| crystal | space group | system | method | remark | surface energy per unit area [J/m2] |
|---|---|---|---|---|---|
| CaNiRuGe2 (calcium nickel ruthenium germanide) | I-4m2, #119 | (100)-oriented surface, 6.0 Å thin film | vdW-DF3-opt2 | doubtful: it includes the strain energy of another functional's geometry | 1.62 |